Calculated properties

| Formula | Space group | System | Functional | Remark | Result |
|---|---|---|---|---|---|
| porous organosilicate glass (SiCOH) with two methyl groups to three Si (modelled as Si27C18O45H54) | - | one H2 molecule, at one cell's lowest site, centred 3.03 Å from the nearest atom of the undisturbed glass, closest contact H to O 2.82 Å | PBE0-D3(BJ) on r2SCAN+rVV10 geometries | not checked against measurements; the glass is a bond-switching model | E_sol (vs. free gas, < 0 if bound) -0.10 eV |
| ZrN | Fm-3m | interstitial Si | PBEsol on r2SCAN geometries | not checked against measurements; it pushes an atom of N off its site | impurity formation energy of Si with μ_Si = E_bulk(Si) 7.18 eV |
| Mo2N (dimolybdenum nitride) | I41/amd, #141 | silver interstitial defect | PBEsol on r2SCAN geometries | not checked against measurements; the host's order may not be its lowest; the perfect host can distort, which makes this less sure; a lower, rearranged form of the interstitial may be missing | impurity formation energy of Ag with μ_Ag = E_bulk(Ag) 5.75 eV |
| an extra Sn atom in amorphous AlN | - | charge +2, Fermi level at mid-gap, mean over cells' lowest sites | HSE06 on r2SCAN geometries | not checked against measurements; a learned potential made the glass; the glass settled further in some cells | E_sol vs. isolated Sn atom -0.56 eV |